Simulation summary

Calculations on CaMg2AsN (C2/m) with GGA-PBE (remark: doubtful: the cell and its end members may not have kept one structure) yield a CaMg2N2–CaMg2As2 mixing energy (P-3m1 endmembers as reference) of 130.2 meV per atom.